Simulation summary

hybrid DFT (HSE06) gives the Σ51 (117)[1-10] symmetric tilt grain boundary in diamond-cubic Si (remark: not checked against measurements; may depend on the cell's size) a work of separation (W_sep) of 2.37 J m⁻².
RPBE gives the (109) symmetric tilt grain boundary with tilt axis [010] in C11b MoSi2 (remark: not checked against measurements) a work of separation (W_sep) of 3.13 J m⁻².